First-principles data

crystal; symmetry; method; energy of formation [eV/atom]
tetragonal La2ScSn; No. 123; r2SCAN; -0.47
orthorhombic CuPdO3; No. 65; r²SCAN+U; -0.66
Ti2Rh2SbAs; Pm; r2SCAN; -0.96
Ba3PdAg2; Pnma; r2SCAN; -0.36
SrCuMg(PO4)2; P-1; r2SCAN; -2.57
monoclinic SrPd3Sb2; No. 12; r2SCAN; -0.77
monoclinic Tl3Sn2TaSe6; No. 12; r²SCAN+rVV10; -0.61
monoclinic Y8As3Se4; No. 12; r²SCAN+rVV10; -1.85
hexagonal Ta6CoAs2; No. 189; r2SCAN; -0.32
RaLa3Ni2O8; Amm2; r²SCAN+U; -2.77
monoclinic Pb2PaMoO6; No. 12; r²SCAN+U; -2.38
rhombohedral Ca3GeBr8; No. 166; r²SCAN+rVV10; -1.86